Q: What does HSE06 on r²SCAN geometries give for an O atom (bonded to 2 In, 1 Ga and 1 Zn; 2.78 Å from the defect) at interstitial H (charge +1; as a hydroxyl; nearest metals Ga at 2.6 Å, In at 2.6 Å, Zn at 2.6 Å, Zn at 2.9 Å and Ga at 3.2 Å) in InGaZnO4 in the amorphous phase (remark: such values missed their lab check; a learned potential made the glass; includes a lasting rearrangement of the glass)?
A: The oxygen-17 quadrupolar coupling C_Q is -0.71 MHz.